Task: estimate the transition-state theory on r²SCAN+rVV10 result for the reaction C5H13O2Si* + H2 → C5H14O2Si + H* at a full inhibitor layer of trimethoxy(propyl)silane (bound by Si(nPr)(OMe)3 + H* → SiC5H13O2* + CH4O; 2.8 per nm²) on amorphous SiO2 with 4.1 OH per nm² (1.45 nm² cell, gas at 10 Pa) (remark: this method missed its lab check on layers' densities and losses; one patch of a glass that a learned potential made; the loss may only thin the layer; the slab has a lower form).
Answer: log10 of the net rate per site in s⁻¹, ignoring competing reactions (150 °C) -29.0, log10 of the net rate per site in s⁻¹, ignoring competing reactions (250 °C) -23.1, log10 of the net rate per site in s⁻¹, ignoring competing reactions (350 °C) -19.1 and log10 of the net rate per site in s⁻¹, ignoring competing reactions (450 °C) -16.1